Calculated properties

| crystal | symmetry | case | method | result | experimental value |
|---|---|---|---|---|---|
| ZrPdAuZn | P4/nmm, #129 | - | PBE | volume per atom 17.4 Å³/atom | - |
| BaPd2As2 | I4/mmm, #139 | - | r²SCAN | crystal density 7.82 g/cm3; cohesive energy (E_coh) 4.05 eV/atom; electronic density of states at the Fermi level N(E_F) 0.39 per eV per atom | - |
| CsPbSb | C2/m, #12 | - | HSE06 | computed band gap 0.00 eV | - |
| BaBiScHfO6 | F-43m, #216 | - | r²SCAN | E_f -2.90 eV/atom | - |
| RhNbO4 | Cmmm, #65 | - | r²SCAN | E_f -2.03 eV/atom | - |
| Cr2MnSi6 | Fmmm, #69 | - | r²SCAN | volume per atom 11.6 Å³/atom | - |
| cristobalite-type BPO4 | I-4 | wavelength: 1064 | crystal optics for second-harmonic generation (r²SCAN's bands, shifted to HSE06's gap) | birefringence at a wavelength of 1064 nm 0.006 | size of the birefringence = 0.0052 (at 1014 nm) |
| Li3TaS4 | P-43m, #215 | - | TASK | computed difference between the minimum direct gap and the fundamental gap with the TASK functional 0.25 eV | - |
| Ruddlesden-Popper Sr2CoO4 | - | - | r²SCAN+rVV10 | E_f -2.37 eV/atom | - |
| BaEuAl4O8 | P-31m, #162 | - | r²SCAN | crystal density 4.60 g/cm3; energy above the lowest-energy combination of other phases 17 meV atom⁻¹; cohesive energy (E_coh) 6.25 eV/atom | - |
| CsTaO2Br2 | P-62m, #189 | - | r²SCAN+rVV10 | net magnetic moment μ 0.00 μB/atom | - |
| Y2RuTe2 | I-42d, #122 | - | r²SCAN+rVV10 | E_f -1.12 eV/atom | - |
| Si2H6ClF | P21 | - | r²SCAN+D4 | net magnetic moment μ 0.00 μB/atom | - |
| Rb2TaF7 | P-4m2, #115 | - | PBE | E_f -3.20 eV/atom | - |
| kesterite CZGS | I-4, #82 | temperature: 300, doping: 20 | r²SCAN's bands with HSE06's correction to the gap (with spin-orbit coupling) | computed band gap with SOC (negative for band overlap) 1.90 eV | - |
| AgCd2Ti2F14 | P21, #4 | - | r²SCAN+U | crystal density 4.34 g/cm3; energy above the lowest-energy combination of other phases 13 meV atom⁻¹ | - |
| Cs3TlMo2O8 | P-3m1, #164 | gap: HSE06, wavelength: 589, thickness: 500 | an independent-particle absorption spectrum (r²SCAN, shifted to HSE06's gap) | computed offset of the absorption edge above E_g 0.08 eV; variation of the optical absorption onset with polarisation 0.02 eV; α at λ = 589 nm 0.00 per μm; theoretical maximum solar cell efficiency for a film 500 nm thick 0.0 %; real part of the complex refractive index at 589 nm 1.86; birefringence at a wavelength of 589 nm 0.025 | - |
| O3-type potassium chromite | - | - | PBE | E_f -1.76 eV/atom | - |
| AuScSe2 | R-3m, #166 | - | r²SCAN+rVV10 | net magnetic moment μ 0.00 μB/atom | - |
| CrPSe | P213, #198 | - | PBE | net magnetic moment μ 1.00 μB/atom | - |
| VNiSb2 | Pmma, #51 | - | r²SCAN | crystal density 7.73 g/cm3; energy above the lowest-energy combination of other phases 42 meV atom⁻¹; cohesive energy (E_coh) 3.83 eV/atom; electronic density of states at the Fermi level N(E_F) 0.33 per eV per atom | - |
| CuAuF6 | R-3, #148 | - | r²SCAN | crystal density 5.96 g/cm3; cohesive energy (E_coh) 2.94 eV/atom | - |
| Rb6OBr2 | Fm-3m, #225 | - | r²SCAN+rVV10 | volume per atom 42.5 Å³/atom | - |
| Fe4O5 | Cmcm, #63 | - | r²SCAN | net magnetic moment μ 0.01 μB/atom | - |
| thallium(I) iodide (TlI) | R-3, #148 | - | r²SCAN+rVV10 | crystal density 6.78 g/cm3; energy above the lowest-energy combination of other phases 49 meV atom⁻¹; cohesive energy (E_coh) 2.58 eV/atom | TlI (Cmcm): cohesive energy = 2.1 eV per atom; TlI (yellow, Cmcm): density = 7.09 g/cm³ |
| GdMg3N3 | P63/mmc, #194 | - | r²SCAN | volume per atom 13.4 Å³/atom | - |
| FeNi2Al3 | P-3m1, #164 | double counting: fixed, kelvin: 600 | PBEsol+DMFT at 600 K with a fixed double counting | magnetic-ion contribution to the states at the poorer edge of the DMFT gap (0 if there is no gap or a wide band sets it) 0.0 % | - |
| huntite-type cerium scandium borate | - | - | PBE | crystal density 3.74 g/cm3; energy above the lowest-energy combination of other phases -9 meV atom⁻¹; cohesive energy (E_coh) 6.97 eV/atom | - |
| trirutile LiTaWO6 | - | - | HSE06 | E_f -2.50 eV/atom | - |
| LuMn3Rh4 | Im-3m, #229 | - | r²SCAN | crystal density 10.34 g/cm3; energy above the lowest-energy combination of other phases 14 meV atom⁻¹; cohesive energy (E_coh) 5.03 eV/atom; electronic density of states at the Fermi level N(E_F) 0.67 per eV per atom | - |
| Sc5Ta5Os6Pt2 | P4mm, #99 | - | r²SCAN | volume per atom 16.6 Å³/atom | - |
| Tl2SrSnTe4 | I-42m | - | r²SCAN+rVV10 | volume per atom 34.1 Å³/atom | - |